Compound  Space group  Case  Theory  Result
LaAuBi₂  P4/nmm  Y_La center, 1 in every 8 substituted  DFT-HSE06  density of electronic states g(E) within roughly 0.4 eV on either side of the Fermi level 0.304 states/eV per atom
Ag₂CuAl  P2/m  Cᵢ× center, 32 atoms/cell  DFT-HSE06  density of electronic states g(E) within roughly 0.4 eV on either side of the Fermi level 0.224 states/eV per atom
Mg₂Rh  I4/mcm  -  AM05  density of electronic states g(E) within roughly 0.4 eV on either side of the Fermi level 0.435 states/eV per atom
Sr₃Rh₂Cu  R3̄c  Rhᵢ× center, 24 atoms/cell  GAM  density of electronic states g(E) within roughly 0.4 eV on either side of the Fermi level 0.827 states/eV per atom
Hf₅In  P4/mmm  -  r2SCAN+SOC  density of electronic states g(E) within roughly 0.4 eV on either side of the Fermi level 0.991 states/eV per atom
Sc₂Co₃In  P6₃/mmc  -  SOGGA  density of electronic states g(E) within roughly 0.4 eV on either side of the Fermi level 1.074 states/eV per atom; degree of spin polarisation around EF -37.72 %; largest on-site spin moment 0.809 Bohr magnetons
RuIn₂  P4/mmm  Ru_In× center, 24 atoms/cell  r2SCAN+D3(BJ)  density of electronic states g(E) within roughly 0.4 eV on either side of the Fermi level 0.577 states/eV per atom
TaSn₂PtSe₈  P3m1  S_Se center (site 5 of 8), 1 in every 32 substituted  r2SCAN+rVV10  density of electronic states g(E) within roughly 0.4 eV on either side of the Fermi level 0.191 states/eV per atom
NbNiSi  Imma  Vac_Ni× center, 36 atoms/cell  DFT-r2SCAN  density of electronic states g(E) within roughly 0.4 eV on either side of the Fermi level 0.643 states/eV per atom
Zr2Pd2Ag2InAl  P-4m2  Pb substituting for In, 1 in 4  BEEF-vdW  density of electronic states g(E) within roughly 0.4 eV on either side of the Fermi level 0.392 states/eV per atom
L12 CrPd₃  Pm3̄m  Cr_Pd× center, 32 atoms/cell  DFT-r2SCAN  density of electronic states g(E) within roughly 0.4 eV on either side of the Fermi level 1.010 states/eV per atom; degree of spin polarisation around EF 8.17 %; cell spin magnetic moment 3.609 Bohr magnetons; largest on-site spin moment 3.619 Bohr magnetons
YFePd₆  P4/mmm  La_Y center, 1 in every 4 substituted  DFT-HSE06  density of electronic states g(E) within roughly 0.4 eV on either side of the Fermi level 0.411 states/eV per atom; degree of spin polarisation around EF -24.73 %; cell spin magnetic moment 17.76 Bohr magnetons; largest on-site spin moment 3.938 Bohr magnetons
Mg3ZrCu8  P3m1  -  DFT-r2SCAN  density of electronic states g(E) within roughly 0.4 eV on either side of the Fermi level 0.412 states/eV per atom
Nb2Ni3Si  P63/mmc  -  DFT-PBEsol  density of electronic states g(E) within roughly 0.4 eV on either side of the Fermi level 1.256 states/eV per atom
diplatinum silicide (Pt₂Si)  P6̄2m  Ge_Si center (site 1 of 2), with 11.1% germanium  BEEF-vdW  density of electronic states g(E) within roughly 0.4 eV on either side of the Fermi level 0.192 states/eV per atom
ordered Sc₂Al₀.₅In₀.₅Si₂  P4/m  -  rSCAN  density of electronic states g(E) within roughly 0.4 eV on either side of the Fermi level 0.370 states/eV per atom
Ba₂Ti₂O₅  P4/mmm  Ba_Ti× center, 36 atoms/cell  HSE03  density of electronic states g(E) within roughly 0.4 eV on either side of the Fermi level 0.262 states/eV per atom
Ag5Al  C2/m  -  DFT-r2SCAN  density of electronic states g(E) within roughly 0.4 eV on either side of the Fermi level 0.256 states/eV per atom
Zr₃O  P6₃22  Nb_Zr center, 1 in every 18 substituted  DFT-PBEsol  density of electronic states g(E) within roughly 0.4 eV on either side of the Fermi level 0.688 states/eV per atom
PtNiSb₄  P2/m  -  DFT-r2SCAN  density of electronic states g(E) within roughly 0.4 eV on either side of the Fermi level 0.328 states/eV per atom
Ca₂Pd₆Ge₃  P31m  -  DFT-PBEsol  density of electronic states g(E) within roughly 0.4 eV on either side of the Fermi level 0.464 states/eV per atom
YCu₃Al₂  Cmmm  Zr_Y center, 1 in every 6 substituted  DFT-HSE06  density of electronic states g(E) within roughly 0.4 eV on either side of the Fermi level 0.319 states/eV per atom
ordered BiPTe₀.₇₅S₀.₂₅  Pm  -  DFT-PBEsol  density of electronic states g(E) within roughly 0.4 eV on either side of the Fermi level 0.207 states/eV per atom; excess enthalpy over a mechanical mixture of Pnma BiPTe and Pnma BiPS 10.81 meV/atom
YSi  Cmcm  -  r2SCAN+D3(BJ)  density of electronic states g(E) within roughly 0.4 eV on either side of the Fermi level 0.553 states/eV per atom